DFT results

CuAgO (Cmcm, orthorhombic) was studied in PBEsol, where its highest Γ-point phonon frequency of the simulation cell equals 624.5 cm^-1.